{"compound": "tetragonal WRh2Zn", "space_group": "#139", "method": "r2SCAN meta-GGA", "computed band gap [eV]": 0.00}
{"compound": "AgAsF6", "space_group": "Fm-3m", "method": "r2SCAN+rVV10", "computed band gap [eV]": 2.40}